RPBE run on interface between Si₄O₅N₂ and Si(001), Si dangling bond (backed by three Si, a model of the Pb1 centre) near the interface, 1.0 Å into the Si from interface 2, total charge 0, reaction: Si-H → bare Si + H in a nearby bond (remark: one path at one site in one model; the products have a lower arrangement; the same calculation in HSE06 missed its lab check) finished: reverse barrier = 0.24 eV, reaction energy (final less initial state) = 1.98 eV
LC-ωPBE run on near-interface Ge dangling bond with three Ge–Si back bonds in the SiO₂/unstrained Si₀.₇₅Ge₀.₂₅(001) system, 0.5 Å into the Si0.75Ge0.25 from interface 2, total charge 0, reaction: Ge• + H2 → Ge-H + H (remark: one path at one site in one model; the released atom ends up bonded, not free; the same calculation in HSE06 missed its lab check) finished: reverse barrier = 1.38 eV
r2SCAN run on oxygen vacancy near the SiO₂/Si(001) interface, 0.0 Å into the Si from interface 1, total charge 0, reaction: Si-Si + HF → Si-F + H-Si (remark: one path at one site in one model; an end point may not be fully relaxed; more than one step, with one saddle converged; the path dips below its end; not checked against measurements) finished: reverse barrier = 1.60 eV
HSE06-D3(BJ)//r2SCAN+rVV10 run on unpassivated β-Si₃N₄ (101̄0) surface, etch step *NH + HBr(g) → Br (on 1 Si) + *NH-H (HBr splitting its H-Br bond; once the site has reacted with 1 HBr), A_cell = 1.32 nm² (remark: not checked against measurements; a barrierless path may exist; other bonds change too) finished: reverse barrier = 3.71 eV
r2SCAN run on O vacancy near the interface of Hf₀.₅Zr₀.₅O₂/SiO₂ on the (001) surface of Si, 0.1 Å into the amorphous SiO2 from interface 2, the first interface of SiO2 with Hf0.5Zr0.5O2, total charge +1, reaction: H in the O vacancy → the vacancy + H on a nearby anion (remark: one path at one site in one model; the products have a lower arrangement; not checked against measurements) finished: reverse barrier = 0.09 eV, reaction energy (final less initial state) = 2.07 eV
HSE06-D3(BJ)//r2SCAN+rVV10 run on Si(001)-(2×1):Cl with rebonded SB steps, reaction Si2H6(g) + Cl* → SiH3* + SiH3Cl(g) (exchange with a surface group; the two bonds swap partners) at a surface Si atom that is rebonded to a step, in-plane supercell area 4.73 nm² (remark: not checked against measurements; other bonds change too; the product isn't quite the equation's) finished: reverse barrier (from the adsorbed products) = 0.57 eV
HSE06 run on V_O near the a-Al₂O₃/a-InGaZnO₄ interface, 2.5 Å into the amorphous InGaZnO4 from interface 2, total charge +2, reaction: H in the O vacancy + H on a nearby anion → the vacancy + H2 (remark: one path at one site in one model; an end point may not be fully relaxed; not checked against measurements) finished: reverse barrier = 0.73 eV
r2SCAN+rVV10 run on As DB (AsGaIn back-bonded) near Al₂O₃/In₀.₅Ga₀.₅As(001) with As termination, 1.4 Å into the In0.5Ga0.5As from interface 2, the lower As-terminated (001) face of In0.5Ga0.5As against Al2O3, total charge 0, reaction: among the atoms of As• + H2O, a step that breaks O-H and forms As-H (remark: one path at one site in one model; a more direct path may be much lower; not checked against measurements) finished: reverse barrier = 0.31 eV
r2SCAN+rVV10 run on (2×1) Si₀.₅Ge₀.₅(100) with one hydrogen atom chemisorbed on each atom of the surface dimers, etch step (*Si)GeH3 + *Si-H → *Si + *Si + GeH4(g) (GeH4 leaving, with a neighbour's H; once the site has reacted with 2 H2), initial d(Ge-H) = 1.53, 1.53, 1.54 Å and d(Ge-Si) = 2.39 Å at the reacting Ge, 2.39 Å bond broken, cell area 1.22 nm² (remark: this method missed its lab check on barriers; may include the relief of strain in an etched pit; one random arrangement of the alloy) finished: reverse barrier (from the adsorbed products) = 0.44 eV
r2SCAN+rVV10 run on α-cristobalite SiO2(101) with 4.9 single silanols per nm², reaction O-Sn(NMe2)3* → O-SnH(NMe2)2* + MeN=CH2 (β-hydride elimination; following O-H* + Sn(NMe2)4 → O-Sn(NMe2)3* + HNMe2; the grafted Sn is bonded to one O of the surface), 1.63 nm² cell (remark: not checked against measurements; other bonds change too) finished: reverse barrier (from the adsorbed products) = 1.70 eV
RPBE run on Si_2O≡Si dangling bond near the interface in Si(001)/SiO₂/HfO₂, 0.6 Å into the Si from interface 1, the upper (001) face of Si against SiO2, total charge 0, reaction: Si-H → bare Si + H in a nearby bond (remark: one path at one site in one model; the products have a lower arrangement; the same calculation in HSE06 missed its lab check) finished: reverse barrier = 0.62 eV, reaction energy (final less initial state) = 2.22 eV
HSE06 run on Ge dangling bond with three Ge back-bonds in the near-interface region of Ge(001) covered by Al₂O₃, 0.6 Å into the Ge from interface 2, the lower (001) face of Ge against Al2O3, total charge +1, reaction: Ge-H + H on an anion → bare Ge + H2 (remark: one path at one site in one model; the end was held apart, and is no minimum; a doubtful saddle; no saddle lies above both ends; not checked against measurements) finished: reverse barrier = 0.00 eV
r2SCAN+rVV10 run on AlN(101̄0) facet whose top Al atoms each carry one NH₂ and whose top N atoms each carry one H, etch step *Al + *NH2 + HF(g) → *Al-F + NH3(g) (HF turning NH2 into NH3), A_cell = 0.93 nm² (remark: not checked against measurements; a higher saddle may lie on the way; the saddle covers only a later part of the step; the saddle covers only part of the step) finished: reverse barrier (from the adsorbed products) = 1.34 eV
ωB97M-V//r2SCAN+rVV10 run on a-HfO₂ surface, no adsorbates, etch step *HfBr3 + HBr(g) → *HfBr3-Br + H (on 1 O) (HBr splitting its H-Br bond; once the site has reacted with 3 HBr), 1.19 nm² slab cell (remark: not checked against measurements; a higher saddle may lie on the way; a lower path may exist; a surface atom is also pulled from its site; one patch of a glass that a learned potential made; other bonds change too; the product isn't quite the equation's; the saddle covers only a later part of the step; the saddle covers only part of the step; the saddle may be that of another motion) finished: reverse barrier = 0.82 eV
HSE06 run on near-interfacial V_O in Si₀.₇₅Ge₀.₂₅(001)/SiO₂/HfO₂ (Si₀.₇₅Ge₀.₂₅ pseudomorphic to Si), 1.2 Å into the amorphous SiO2 from interface 1, the upper (001) face of Si0.75Ge0.25 against SiO2, total charge +1, reaction: among the atoms of Si-H-Si, a step that breaks Si-H and forms O-H (remark: one path at one site in one model; a more direct path may be much lower; the products have a lower arrangement; not checked against measurements) finished: reverse barrier = 1.21 eV
rev-vdW-DF2//r2SCAN+rVV10 run on Si₀.₇₅Ge₀.₂₅(001) 2×1 surface with spectator H adatoms away from the reaction site, its in-plane lattice fixed to that of Si (−1.0% strain), reaction Ge2H6(g) → GeH3* + GeH3* (dissociative adsorption; GeH3 goes to the Ge atom and GeH3 to the Si atom) at the two atoms of one dimer (bare Si and bare Ge), in-plane supercell area 2.36 nm² (remark: r2SCAN+rVV10 missed its lab check on barriers; one random arrangement of the alloy; other bonds change too; the product isn't quite the equation's) finished: reverse barrier = 1.18 eV
HSE06 run on V_O near the a-Al₂O₃/a-In₃GaZn₂O₈ interface, 0.6 Å into the amorphous In3GaZn2O8 from interface 2, total charge 0, reaction: the O vacancy + H2 → 2 H on its cations (remark: one path at one site in one model; an end point may not be fully relaxed; the path dips below its end; the products have a lower arrangement; not checked against measurements) finished: reverse barrier = 1.07 eV, reaction energy (final less initial state) = -0.46 eV
r2SCAN+rVV10 run on near-interfacial V_O in model 2 of an amorphous SiO₂/InGaZnO₄ bilayer, both layers amorphous, 6.4 Å into the amorphous InGaZnO4 from interface 2, total charge 0, reaction: the O vacancy + H2 → 2 H on its cations (remark: one path at one site in one model; not checked against measurements) finished: reverse barrier = 1.20 eV
r2SCAN+rVV10 run on O vacancy near the a-SiO₂/monolayer-MoS₂ interface, 2.5 Å into the amorphous SiO2 from interface 1, total charge 0, reaction: Si-Si + H2O → Si-OH + H-Si (remark: one path at one site in one model; not checked against measurements) finished: reverse barrier = 3.36 eV
r2SCAN run on Si dangling bond backed by two C and one N near the nitrided SiO₂/4H-SiC(112̄0) interface, 0.6 Å into the 4H-SiC from interface 1, total charge 0, reaction: Si-H + HF → Si-F + H2 (remark: one path at one site in one model; the products have a lower arrangement; not checked against measurements) finished: reverse barrier = 1.83 eV, reaction energy (final less initial state) = -0.63 eV
RPBE//r2SCAN+rVV10 run on clean cation-polar (A) GaAs(111)-2×2 surface, reaction CBr4(g) → CBr3* + Br* (dissociative adsorption; CBr3 goes to the As atom and Br to the Ga atom) at two bonded surface atoms (bare Ga and bare As), in-plane supercell area 1.66 nm² (remark: r2SCAN+rVV10 missed its lab check on barriers; other bonds change too) finished: reverse barrier = 0.92 eV
r2SCAN run on a regular Zn-O bond near the interface of amorphous HfO2 on amorphous InGaZnO4, 0.4 Å into the amorphous HfO2 from interface 1, total charge 0, reaction: Zn-O + H2 → Zn-H + H-O (remark: one path at one site in one model; the products have a lower arrangement; not checked against measurements) finished: reverse barrier = 0.38 eV
r2SCAN run on regular O atom near the a-HfO₂/a-In₂O₃ interface, 4.2 Å into the amorphous In2O3 from interface 2, total charge +1, reaction: O-H → H on another O, sought towards the channel's middle (remark: one path at one site in one model; an end point may not be fully relaxed; may include a change elsewhere in the stack; the path dips below its end; not checked against measurements) finished: reverse barrier = 0.60 eV
r2SCAN run on V_O near the a-Al₂O₃/a-InGaZn₄O₇ interface, 0.7 Å into the amorphous Al2O3 from interface 1, total charge +1, reaction: H in the O vacancy → the vacancy + H on a nearby anion (remark: one path at one site in one model; the products have a lower arrangement; not checked against measurements) finished: reverse barrier = 0.79 eV, reaction energy (final less initial state) = 0.96 eV
HISS run on Ge-centred dangling bond with Si₂Ge back-bonds near the SiO₂/Si₀.₂₅Ge₀.₇₅(001) interface with Si₀.₂₅Ge₀.₇₅ at its own relaxed lattice constant, 0.9 Å into the Si0.25Ge0.75 from interface 1, total charge 0, reaction: Ge-H → bare Ge + H in a nearby bond (remark: one path at one site in one model; the products have a lower arrangement; the same calculation in HSE06 missed its lab check) finished: reverse barrier = 0.44 eV, reaction energy (final less initial state) = 2.04 eV
r2SCAN+rVV10 run on regular Al-O bond near the interface of Al2O3 on Ga-terminated GaAs(001), 1.2 Å into the amorphous Al2O3 from interface 1, the upper cation-terminated (001) face of GaAs against Al2O3, total charge 0, reaction: Al-O + HF → Al-F + H-O (remark: one path at one site in one model; the bonds that change differ from those named; may include a change elsewhere in the stack; not checked against measurements) finished: reverse barrier = 1.56 eV
HSE06 run on near-interface C dangling bond with three Si back-bonds at Al₂O₃/4H-SiC(0001), 0.9 Å into the 4H-SiC from interface 2, the C face, (000-1), of 4H-SiC against Al2O3, total charge 0, reaction: C• + H2 → C-H + H (remark: one path at one site in one model; the released atom ends up bonded, not free; the products have a lower arrangement; this method missed its lab check) finished: reverse barrier = 0.36 eV, reaction energy (final less initial state) = -0.33 eV
HISS run on a Ge dangling bond (backed by two Ge and one O) near the interface of SiO2 on Ge(001), 0.6 Å into the Ge from interface 1, total charge 0, reaction: Ge• + H2O → Ge-OH + H (remark: one path at one site in one model; the bonds that change differ from those named; the released atom ends up bonded, not free; an end point may not be fully relaxed; not checked against measurements) finished: reverse barrier = 0.40 eV
r2SCAN run on N(Si)2 dangling-bond defect near the interfaces of Si₃N₄ with the polar faces of Al₀.₂₅Ga₀.₇₅N, 1.8 Å into the amorphous Si3N4 from interface 2, the N face, (000-1), of Al0.25Ga0.75N against Si3N4, total charge 0, reaction: among the atoms of N• + H2, a step that breaks N-H and N-H and forms N-Si, N-H and Si-H (remark: one path at one site in one model; a more direct path may be much lower; the products have a lower arrangement; not checked against measurements) finished: reverse barrier = 0.32 eV
RPBE//r2SCAN+rVV10 run on amorphous InGaZnO4 with 6.9 OH per nm², reaction O-H* + O-SiMe2(NMe2)* → (O)2SiMe2* + HNMe2 (later ligand exchange; following O-H* + SiMe2(NMe2)2 → O-SiMe2(NMe2)* + HNMe2; the grafted Si is bonded to one O of the surface), 1.16 nm² cell (remark: r2SCAN+rVV10 missed its lab check on barriers; a higher saddle may lie on the way; may be largely strain; one patch of a glass that a learned potential made; other bonds change too; the saddle covers only part of the step) finished: reverse barrier (from the adsorbed products) = 0.34 eV, overall barrier (largest rise from any state to a later one, desorption included) = 1.48 eV
r2SCAN run on regular O atom near the a-HfO₂/a-InGaZn₄O₇ interface, 6.7 Å into the amorphous InGaZn4O7 from interface 1, total charge +1, reaction: O-H → H on another O, sought towards the channel's middle (remark: one path at one site in one model; not checked against measurements) finished: reverse barrier = 0.22 eV
HISS run on V_O near the a-HfO₂/a-SiO₂ interface, 1.2 Å into the amorphous HfO2 from interface 1, total charge +1, reaction: H in the O vacancy → the vacancy + H on a nearby anion (remark: one path at one site in one model; the products have a lower arrangement; not checked against measurements) finished: reverse barrier = 0.22 eV, reaction energy (final less initial state) = 2.96 eV